compound & case & functional & remark & result \\
\hline
amorphous InGaZnO4 of low density (4.75 g/cm³) & Zn atom (with a share of the trapped electrons; neighbours O at 1.93, 2.00 and 2.00 Å; nearest metal In at 2.49 Å; 2.43 Å from the defect) at interstitial H (charge -1; as a hydroxyl; nearest metals Zn at 2.4 Å, In at 2.7 Å, In at 2.8 Å, Zn at 2.9 Å and In at 2.9 Å) & r²SCAN & not checked against measurements; a learned potential made the glass; metals trap two of the electrons, and in HSE06 such forms are almost never as stable as charge +1; includes a lasting rearrangement of the glass; without the cell's charged background, about 0.2 eV higher per unit of positive charge; with the core hole its sign may differ & initial-state Zn 1s binding-energy shift (relative to its element's mean in the defect-free film) 0.17 eV; initial-state Zn 1s binding-energy shift (relative to the same atom without the defect) -0.02 eV \\
reaction Mo(acac)* + H* → Mo* + Hacac* on Mo(110) & Hacac: acetylacetone (enol), acac: acetylacetonate & harmonic transition-state theory on r²SCAN+rVV10//rev-vdW-DF2 & the same calculation in rev-vdW-DF2 missed its lab check on barriers; the barrier may be far too high, as the path may not begin at the reactant's lowest pose; only an estimate, as no saddle converged & log10 of the forward rate constant in s⁻¹ (200 °C, per site at unit coverages) -5.0; log10 of the forward rate constant in s⁻¹ (300 °C, per site at unit coverages) -2.0; log10 of the forward rate constant in s⁻¹ (400 °C, per site at unit coverages) 0.1; log10 of the backward rate constant in s⁻¹ (300 °C, per site at unit coverages) 8.8 \\